Computed values

ZrAl3C3 (#194) by PBEsol => magnetization M 0.00 μB/atom
Ti(NO3)4 (P21/c) by r2SCAN+rVV10 => D_calc 2.37 g cm⁻³, formation energy with respect to competing phases -38 meV per atom, cohesion energy 4.24 eV atom⁻¹ [experiment: density = 2.16 g/cm³]